We ran GGA-PBEsol on CaGe4O9 [C2] (-0.5% biaxial strain in the (010) plane) and found that its theoretical minimum direct energy gap is 3.259 eV. We ran TPSS on Al2InAs3 [I-4m2] (fixed InAl2P3 cell) and found that its theoretical minimum direct energy gap is 1.536 eV. When Ga2Mg2S5 [P-3m1] is calculated with HSE06+D3, the theoretical minimum direct energy gap is 2.442 eV. When Al3Ga5N8 [R3m] is calculated with DD-RSH-CAM, the theoretical minimum direct energy gap is 4.106 eV.